{"formula": "BH3 adsorbed on the Ni(111) surface", "xc": "rev-vdW-DF2", "shortest B–Ni bond length between adsorbate and surface [angstrom]": 2.01, "shortest H–Ni bond length between adsorbate and surface [angstrom]": 1.74, "length of the B–H bond in the adsorbed state [angstrom]": 1.28}